Computed values

RPBE//r²SCAN+rVV10 run on OH-terminated α-cristobalite SiO2(101), 4.9 single SiOH/nm², reaction O-H* + P(NMe2)3 → O-P(NMe2)2* + HNMe2 (first ligand exchange), surface supercell of 1.63 nm² (remark: r2SCAN+rVV10 missed its lab check on barriers) finished: barrier of the reverse reaction, largest rise from a local minimum to a saddle point = 1.73 eV
rev-vdW-DF2//r²SCAN+rVV10 run on clean c(4×4)β-reconstructed AlAs(001) surface, reaction Si2H6(g) → SiH3* + SiH3* (dissociative adsorption) at the two atoms of one dimer (bare As and bare As), middle dimer in the block, 1.28 nm² in-plane cell (remark: r2SCAN+rVV10 missed its lab check on barriers; other bonds change too) finished: reverse barrier = 0.78 eV
rev-vdW-DF2//r²SCAN+rVV10 run on hydroxylated monoclinic HfO2(-111), with 2.3 terminal OH and 2.3 bridging OH per nm², reaction O-H* + O-SiH3* → (O)2SiH2* + H2 (later ligand exchange; following O-H* + SiH3(NiPr2) → O-SiH3* + HNiPr2; the grafted Si is bonded to two O of the surface), 1.31 nm² cell (remark: r2SCAN+rVV10 missed its lab check on barriers; a higher saddle may lie on the way; the saddle covers only a later part of the step; the saddle covers only part of the step) finished: reverse activation energy relative to the adsorbed products = 0.16 eV
r²SCAN+rVV10 run on As• site back-bonded to two Ga and one As, near the interface of Al2O3 grown on As-terminated GaAs(001), 1.6 Å into the GaAs from interface 2, the lower As-terminated (001) face of GaAs against Al2O3, total charge 0, reaction: As• + NH3 → As-NH2 + H (remark: one path at one site in one model; the released atom ends up bonded, not free; an end point may not be fully relaxed; the bonds that change differ from those named; more than one step, with one saddle converged; not checked against measurements) finished: reverse barrier = 0.98 eV
r²SCAN run on a Si dangling bond (backed by two Si and one O) near the interface of HfSiO4 on Si(001), 0.7 Å into the Si from interface 1, the upper (001) face of Si against HfSiO4, total charge 0, reaction: Si-H + H′2 → Si-H′ + HH′ (remark: one path at one site in one model; the products have a lower arrangement; the same calculation in HSE06 missed its lab check) finished: reverse barrier = 1.96 eV, E_FS − E_IS = 0.16 eV
rev-vdW-DF2//r²SCAN+rVV10 run on Si(100)-(2×1), with one Br on each dimer atom, etch step (*Si)2SiBr2 + Br2(g) → (*Si)SiBr3 + *SiBr (Br2 breaking the Si-Si back bond; once the site has reacted with 1 Br2), 1.18 nm² cell (remark: r2SCAN+rVV10 missed its lab check on barriers; a higher saddle may lie on the way; a ligand bridges two atoms, which the equation doesn't show; a lower path may exist; includes the strain of a crowded layer; one ligand starts as a bridge to another atom; other bonds change too; the saddle covers only a later part of the step; the saddle covers only part of the step) finished: reverse barrier = 2.12 eV
RPBE run on near-interface Ge dangling-bond defect backed by one Ge and two Si at SiO2 on relaxed Si0.5Ge0.5(001), 1.4 Å into the Si0.5Ge0.5 from interface 1, total charge 0, reaction: Ge-Cl + H2O → Ge-OH + HCl (remark: one path at one site in one model; an end point may not be fully relaxed; the climb out of an intermediate well exceeds this barrier; more than one step, with one saddle converged; not checked against measurements) finished: reverse barrier = 0.09 eV
HSE06-D3(BJ)//r²SCAN+rVV10 run on β-Si3N4(0001) slab capped with 6.0 NH2/nm² and 6.0 NH/nm², etch step (*N)SiF3 + H(g) → *N• + SiHF3(g) (H• breaking the last Si-N back bond, from the Si side; once the site has reacted with 2 HF), in-plane cell area of 1.50 nm² (remark: this method missed its lab check on barriers; a lower path may exist; any barrier to the etchant's arrival is left out; semilocal DFT tends to lower or remove radicals' barriers; the saddle covers only a later part of the step; the saddle covers only part of the step) finished: reverse activation energy relative to the adsorbed products = 0.36 eV
r²SCAN+rVV10 run on O vacancy near the a-Al2O3/monolayer-MoS2 interface, 1.5 Å into the amorphous Al2O3 from interface 1, total charge +2, reaction: H in the O vacancy + H on a nearby anion → the vacancy + H2 (remark: one path at one site in one model; may include a change elsewhere in the stack; the products have a lower arrangement; not checked against measurements) finished: reverse barrier = 0.69 eV, E_FS − E_IS = 0.74 eV
RPBE//r²SCAN+rVV10 run on bare tetragonal SrTiO3(001), TiO2-ended, etch step *TiF3 + HF(g) → *TiF3-F + H (on 1 O), where F is shared with Ti, Sr and Sr (HF splitting its H-F bond; once the site has reacted with 3 HF), 1.21 nm² cell (remark: not checked against measurements; the product isn't quite the equation's) finished: reverse barrier from an intermediate = 1.03 eV
rev-vdW-DF2//r²SCAN+rVV10 run on hydroxylated hexagonal La2O3(0001), with 10.0 OH per nm², reaction O-AlMeCl* + H2O → O-AlCl(OH)* + CH4 (co-reactant's ligand exchange; following O-H* + AlMe2Cl → O-AlMeCl* + CH4; the grafted Al is bonded to one O and one OH of the surface), 1.20 nm² cell (remark: r2SCAN+rVV10 missed its lab check on barriers; a higher saddle may lie on the way; the barrier may be largely the molecule's release from another site; the saddle covers only a later part of the step; the saddle covers only part of the step) finished: reverse activation energy from the adsorbed products = 1.98 eV
rev-vdW-DF2//r²SCAN+rVV10 run on amorphous Al2O3 surface bearing 7.2 OH per square nanometre, etch step *Al + *OH + HF(g) + NH3(g) → *Al-F + H2O(g) + NH3(g) (HF turning OH into H2O, with NH3 as the proton's relay), cell area 1.11 nm² (remark: not checked against measurements; a barrierless path may exist; one patch of a glass that a learned potential made; the surface is metastable, as it has a lower form) finished: reverse barrier from an intermediate = 0.41 eV
rev-vdW-DF2//r²SCAN+rVV10 run on clean InN (10-10), reaction SiH4(g) → SiH3* + H* (dissociative adsorption; SiH3 goes to the In atom and H to the N atom) at two top atoms that face each other across a trough (bare In and bare N), surface supercell of 1.61 nm² (remark: r2SCAN+rVV10 missed its lab check on barriers; a lower path may exist; other bonds change too; the product isn't quite the equation's) finished: reverse barrier = 0.96 eV
RPBE//r²SCAN+rVV10 run on bare Ge(100), with buckled dimers (p(2×2)), reaction MoO2Cl2 → MoO2Cl* + Cl* (dissociative adsorption), 1.28 nm² cell (remark: r2SCAN+rVV10 missed its lab check on barriers; its electronic state is in doubt) finished: reverse barrier = 0.75 eV
HISS run on a Si dangling bond (backed by two Si and one Ge) near the interface of HfO2/SiO2 on Si0.75Ge0.25(001) strained to Si, 0.4 Å into the Si0.75Ge0.25 from interface 1, the upper (001) face of Si0.75Ge0.25 against SiO2, total charge 0, reaction: Si-H + HF → Si-F + H2 (remark: one path at one site in one model; not checked against measurements) finished: reverse barrier = 2.68 eV
rev-vdW-DF2//r²SCAN+rVV10 run on GaN(10-10) surface without adsorbates, reaction MoO2Cl2 → MoO2Cl* + Cl* (dissociative adsorption), surface supercell of 0.99 nm² (remark: r2SCAN+rVV10 missed its lab check on barriers; a higher saddle may lie on the way; the saddle covers only a later part of the step; the saddle covers only part of the step; the saddle may be that of another motion) finished: reverse barrier = 0.43 eV
ωB97M-V//r²SCAN+rVV10 run on (110)-oriented rutile TiO2 whose chlorinated surface holds 2.6 terminal and 2.6 bridging Cl ligands per square nanometre, etch step *TiCl2 + HF(g) → *TiCl2-F + H (on 1 O), where F is shared with Ti (HF splitting its H-F bond), initial bonds (Å) of one Ti at the site: O 1.83, O 1.84, O 1.96, O 2.01, Cl 2.47, Cl 2.50, cell area (nm²): 1.15 (remark: not checked against measurements; a higher saddle may lie on the way; includes the strain of a crowded layer; other bonds change too; sensitive to the slab's thickness; the product isn't quite the equation's; the saddle covers only a later part of the step; the saddle covers only part of the step) finished: reverse barrier = 1.28 eV
rev-vdW-DF2//r²SCAN+rVV10 run on hydrogen-passivated Si0.5Ge0.5(100)-2×1 surface with a single H bonded to every dimer atom, etch step (*Ge)GeH3 + *Ge-H → *Ge + *Ge + GeH4(g) (GeH4 leaving, with a neighbour's H; once the site has reacted with 2 H2), in-plane cell area of 1.22 nm² (remark: r2SCAN+rVV10 missed its lab check on barriers; may include the relief of strain in an etched pit; one random arrangement of the alloy) finished: reverse activation energy relative to the adsorbed products = 0.70 eV
RPBE run on O vacancy near the SiO2/Si0.75Ge0.25(001) interface, Si0.75Ge0.25 coherently strained to Si, 0.9 Å into the Si0.75Ge0.25 from interface 1, total charge 0, reaction: Si-Si + H2O → Si-OH + H-Si (remark: one path at one site in one model; the bonds that change differ from those named; not checked against measurements) finished: reverse barrier = 1.29 eV
HSE06-D3(BJ)//r²SCAN+rVV10 run on (10-10) face of AlN with no preadsorbed species, etch step CF3I(g) → CF2 (on 1 Al) + F (on 1 Al) + I (on 1 Al), where the CF2 is held only through its F, with no bond from its C to the surface (CF3I breaking its C-I bond), in-plane cell area of 0.93 nm² (remark: not checked against measurements; a far lower form of the product probably exists) finished: reverse barrier = 0.85 eV
r²SCAN run on dangling bond on a Ge atom back-bonded to two Ge and one Si, near the interface between SiO2 and unstrained Si0.25Ge0.75(001), 0.5 Å into the Si0.25Ge0.75 from interface 2, total charge 0, reaction: Ge• + NH3 → Ge-NH2 + H (remark: one path at one site in one model; the bonds that change differ from those named; the released atom ends up bonded, not free; not checked against measurements) finished: reverse barrier = 0.41 eV
r²SCAN+rVV10 run on (110) face of GaAs with no preadsorbed species, etch step *GaCl + HCl(g) → *GaCl-Cl + H (on 1 As), where Cl is shared with Ga (HCl splitting its H-Cl bond; once the site has reacted with 1 HCl), in-plane cell area of 1.35 nm² (remark: not checked against measurements; a barrierless path may exist; a higher saddle may lie on the way; a lower path may exist; the molecule first splits at other atoms; the saddle covers only a later part of the step; the saddle covers only part of the step) finished: reverse barrier = 0.13 eV
RPBE run on a Si dangling bond (backed by two Si and one O) near the interface of HfO2 on Si(001), 0.4 Å into the Si from interface 1, the upper (001) face of Si against HfO2, total charge 0, reaction: Si-H + NH3 → Si-NH2 + H2 (remark: one path at one site in one model; the products have a lower arrangement; not checked against measurements) finished: reverse barrier = 1.31 eV, E_FS − E_IS = -0.01 eV
HSE06-D3(BJ)//r²SCAN+rVV10 run on amorphous Si2N2O surface with 1.7 NH2/nm², 3.4 OH/nm² and 3.4 NH/nm², etch step (*NH)(*O)SiF2 + HCl(g) → (*NH)SiClF2 + *OH (HCl breaking the Si-O back bond; once the site has reacted with 1 HF), at the Si (initially F 1.58/1.60 Å, O 1.62 Å, N 1.68 Å) where the 1.62 Å bond breaks, 1.18 nm² cell area (remark: r2SCAN+rVV10 missed its lab check on barriers; a higher saddle may lie on the way; its edge-sharing tetrahedra may be unusually reactive; one patch of a glass that a learned potential made; one site of one small amorphous model; the saddle covers only a later part of the step; the saddle covers only part of the step; the surface is metastable, as it has a lower form) finished: reverse barrier = 1.00 eV
r²SCAN+rVV10 run on hydroxylated MgO(111) with 13.1 bridging OH per nm², reaction OH* + MeSO3H → O3SMe* + H2O (surface group's replacement), surface supercell of 0.91 nm² (remark: not checked against measurements; a higher saddle may lie on the way; a lower path may exist; the saddle covers only a later part of the step; the saddle covers only part of the step; the saddle may be that of another motion) finished: reverse barrier from an intermediate = 1.07 eV
r²SCAN+rVV10 run on normal Hf-O bond near the interface of a-HfO2 on a-SiO2, 2.1 Å into the amorphous HfO2 from interface 1, total charge 0, reaction: among the atoms of Hf-O + NH3, a step that breaks Hf-O, Hf-O, Hf-O, Hf-O, Hf-O, Hf-O, Hf-O and N-H and forms Hf-O, Hf-N, Hf-O and O-H (remark: one path at one site in one model; a more direct path may be much lower; an end point may not be fully relaxed; the climb out of an intermediate well exceeds this barrier; more than one step, with one saddle converged; not checked against measurements) finished: reverse barrier = 0.06 eV
RPBE run on Si DB with three O nearest neighbours near the Si(001)/SiO2 interface (model #3), 3.6 Å into the amorphous SiO2 from interface 2, total charge 0, reaction: Si• + H2O → Si-OH + H (remark: one path at one site in one model; the bonds that change differ from those named; the products have a lower arrangement; not checked against measurements) finished: reverse barrier = 0.60 eV
HISS run on Ge dangling bond back-bonded to three Ge atoms near the Al2O3/Ge(001) interface, 0.7 Å into the Ge from interface 1, the upper (001) face of Ge against Al2O3, total charge 0, reaction: Ge-H + H2O → Ge-OH + H2 (remark: one path at one site in one model; an end point may not be fully relaxed; the climb out of an intermediate well exceeds this barrier; more than one step, with one saddle converged; not checked against measurements) finished: reverse barrier = 1.10 eV
RPBE run on dangling orbital on arsenic back-bonded to one In and two Ga atoms close to where Al2O3 meets the In0.5Ga0.5As(110) surface, 1.0 Å into the In0.5Ga0.5As from interface 1, the upper (110) face of In0.5Ga0.5As against Al2O3, total charge 0, reaction: As• + NH3 → As-NH2 + H (remark: one path at one site in one model; the released atom ends up bonded, not free; an end point may not be fully relaxed; more than one step, with one saddle converged; not checked against measurements) finished: reverse barrier = 0.73 eV
r²SCAN+rVV10 run on hydroxylated m-ZrO2(-111) with 4.5 bridging OH groups per nm², reaction O-H* + ZrCp(NMe2)3 → O-Zr(NMe2)3* + CpH (first ligand exchange), surface supercell of 1.33 nm² (remark: this method missed its lab check on barriers; a higher saddle may lie on the way; the saddle covers only a later part of the step; the saddle covers only part of the step) finished: reverse activation energy from the adsorbed products = 0.69 eV
RPBE//r²SCAN+rVV10 run on cubic (zinc-blende) ZnS(110) with one H2S per top Zn, 1/3 dissociated as SH + H, etch step *Zn + *SH + HF(g) + H2O(g) → *Zn-F + H2O(g) + H2S(g) (HF turning SH into H2S, with H2O as the proton's relay), cell area 1.22 nm² (remark: not checked against measurements; a lower path may exist; the product is barely a minimum; the reference surface relaxed to a lower form) finished: reverse activation energy from the adsorbed products = 0.00 eV
r²SCAN+rVV10 run on adsorbate-free β-Ga2O3(010), etch step *OH + *OH → *O + H2O(g) (H2O forming from OH and a neighbouring OH; once the site has reacted with 2 HCl), in-plane cell area of 1.37 nm² (remark: not checked against measurements; a higher saddle may lie on the way; the initial surface may have a lower form; the saddle covers only a later part of the step; the saddle covers only part of the step; the surface is metastable, as it has a lower form) finished: reverse activation energy relative to the adsorbed products = 0.39 eV